Computed values

[r2SCAN] HfTiNb6 (Cmmm): 44 component of the elastic stiffness tensor in Voigt notation = 43.8 GPa, 55 component of the elastic stiffness tensor in Voigt notation = 19.2 GPa, 66 component of the elastic stiffness tensor in Voigt notation = 26.8 GPa
[r2SCAN] SrSnS2F (P4/nmm): Vzz at the F nucleus = 1.70 ×10²¹ V/m², EFG asymmetry (F) = 0.00
[r2SCAN] PrNi9In2 (P4/mbm): DOS(EF) = 0.77 per eV per atom
[r2SCAN] CsCl-type PrCd: G = 20.1 GPa, Young's modulus = 53.3 GPa, Poisson's coefficient ν = 0.33, mass per unit volume = 7.25 g cm⁻³, bulk modulus of elasticity = 50.9 GPa, AU = 1.5